{"formula": "Sc2HfRu3", "sg": "P-3m1", "case": "Pd substituting for Ru (next to 1 Hf and 7 Sc), 1 in 18", "xc": "BEEF-vdW", "remark": "doubtful: it includes the strain energy of another functional's geometry", "energy of substitution [eV]": -0.93}